Calculations on the B20 CoSi(001) / about 10 Å of melt-quenched TaN / B20 CoSi(001) junction (the lowest in energy of 3 small samples, listed from the bottom up, close-packed rows parallel) with DFT (PBEsol) (remark: the same calculation in r2SCAN missed its lab check; a learned potential made the glass) yield a minimum rigid work of separation over all cuts of 4.75 J/m^2, a relaxed W_sep, weakest rigid-cut plane of 4.11 J/m^2, a rigid work of separation (between the lower CoSi and the TaN) of 4.57 J/m² and a rigid work of separation (between the TaN and the upper CoSi) of 4.85 J/m².

With DFT (PBEsol), we obtain for an Ru(0001)/a-TiN/Ru(0001) sandwich with a roughly 15 Å melt-quenched TiN layer between hcp Ru electrodes (lowest-energy structure of 3 small-cell samples, stack written from bottom to top, close-packed directions parallel) (remark: the same calculation in r2SCAN missed its lab check; a learned potential made the glass) a minimum rigid work of separation over all cuts of 3.61 J/m^2, a relaxed W_sep, weakest rigid-cut plane of 2.35 J/m^2, a W_sep (rigid), lower Ru to TiN of 4.86 J/m^2 and a W_sep (rigid), TiN to upper Ru of 4.49 J/m^2.

With r2SCAN+rVV10 on r2SCAN geometries, we obtain for mode I cleavage on (01-12) in AlN (aluminum nitride) (#186) (wurtzite structure, a corrugated cut whose sides interlock by 0.61 Å, with N outermost on both sides) (remark: not checked against measurements; may depend on the slab's thickness; this cut was chosen for its relaxed work, and a flat one may break fewer bonds) an unrelaxed work of separation (both surfaces combined) of 9.49 J/m^2.

With r2SCAN meta-GGA, we obtain for the fcc Rh(111) / ~15 Å melt-quenched TiN / fcc Rh(111) junction (mean of 3 small samples, listed from the bottom up, close-packed rows parallel, the two leads aligned) (remark: this method missed its lab check; a learned potential made the glass; the film is partly ordered; it has moments that may be an artifact) a minimum rigid work of separation over all cuts of 3.67 J/m^2 and a relaxed W_sep, weakest rigid-cut plane of 2.72 J/m^2.